PBEsol run on SrIrIn2 (Cmcm), (001) surface, 12.1 Å film finished: E_surf = 1.0 J/m^2
optB88-vdW run on hexagonal intermetallic Mg₃Pd₂Ag₃ (P-62m), (10-10) surface, thickness t = 12.6 Å (remark: doubtful: it includes the strain energy of another functional's geometry) finished: E_surf = 1.2 J/m^2
r2SCAN run on monoclinic intermetallic Mn₄FeNi₅ (C2/m), (110) surface, thickness t = 7.7 Å finished: E_surf = 2.0 J/m^2
PBEsol run on orthorhombic intermetallic RuRh₅Al₆ (Immm), (001) surface, thickness t = 12.6 Å finished: E_surf = 2.3 J/m^2
PBEsol run on Ca3Mg4 (I4/mmm), (110) surface, 7.9 Å film finished: E_surf = 0.6 J/m^2
PBEsol run on monoclinic intermetallic Pt₆Ni₅Al (C2/m), (100) surface, thickness t = 6.5 Å finished: E_surf = 2.0 J/m^2
EAM (force field) run on tetragonal intermetallic Fe₆Co (I4/mmm), (110) surface, thickness t = 4.0 Å finished: E_surf = 1.5 J/m^2
r²SCAN+D3(BJ) run on monoclinic barium palladium oxide (BaPdO₃) (C2/m), (010) surface, thickness t = 11.3 Å finished: E_surf = 1.0 J/m^2
WC run on monoclinic Cd₃Mg₂STe₄ (Cm), (010) surface, thickness t = 4.5 Å (remark: doubtful: it includes the strain energy of another functional's geometry) finished: E_surf = 0.3 J/m^2
HISS run on tetragonal intermetallic SrPt₂Zn₄ (P4₂/mnm), (001) surface, thickness t = 10.3 Å (remark: doubtful: it includes the strain energy of another functional's geometry) finished: E_surf = 1.2 J/m^2
HSE06 run on tetragonal palladium copper antimonide (Pd₅Cu₂Sb) (I4/mmm), (100) surface, thickness t = 4.0 Å (remark: doubtful: it includes the strain energy of another functional's geometry) finished: E_surf = 1.3 J/m^2
HISS run on hexagonal intermetallic EuCdSn (P6₃mc), (10-10) surface, thickness t = 12.7 Å (remark: doubtful: it includes the strain energy of another functional's geometry) finished: E_surf = 1.1 J/m^2
LDA run on monoclinic NaSO₂ (P2/c), (001) surface, thickness t = 5.8 Å (remark: doubtful: it includes the strain energy of another functional's geometry) finished: E_surf = 0.3 J/m^2
MACE-MPA-0 (machine-learned potential) run on cubic intermetallic RhInBi (F-43m), (110) surface, thickness t = 20.5 Å finished: E_surf = 0.6 J/m^2
r2SCAN run on hexagonal yttrium palladium gallium germanide (Y₃Pd₂Ga₃Ge) (P-62m), (10-10) surface, thickness t = 19.1 Å finished: E_surf = 1.4 J/m^2
r²SCAN+SOC run on cubic intermetallic TiTaMoRh (F-43m), (110) surface, thickness t = 8.8 Å finished: E_surf = 2.7 J/m^2
LDA run on trigonal RbGeVCl₆ (P312), (11-20) surface, thickness t = 13.0 Å (remark: doubtful: it includes the strain energy of another functional's geometry) finished: E_surf = 0.3 J/m^2
MS0 run on orthorhombic intermetallic HfPdAu₂ (Pmmn), (001) surface, thickness t = 5.0 Å (remark: doubtful: it includes the strain energy of another functional's geometry) finished: E_surf = 1.4 J/m^2
PBEsol run on AgSbTe2 (Fd-3m), (110) surface, 12.0 Å film finished: E_surf = 0.4 J/m^2
r2SCAN run on YCoGa (P-62m), (10-10) surface, 6.0 Å film finished: E_surf = 1.6 J/m^2
HISS run on Co3Ga2Al2 (R-3m), (0001) surface, 12.8 Å film (remark: doubtful: it includes the strain energy of another functional's geometry) finished: E_surf = 1.7 J/m^2
PBEsol run on tetragonal intermetallic MgTi₂Pt₂ (P4/mbm), (100) surface, thickness t = 3.8 Å finished: E_surf = 2.1 J/m^2
r2SCAN run on orthorhombic lanthanum bismuth antimonide (LaBi₂Sb₂) (Cmcm), (001) surface, thickness t = 4.7 Å (remark: doubtful: it includes the strain energy of another functional's geometry) finished: E_surf = 0.5 J/m^2
r²SCAN+rVV10 run on orthorhombic calcium nickel phosphide (CaNi₂P₄) (Fddd), (010) surface, thickness t = 11.5 Å finished: E_surf = 1.3 J/m^2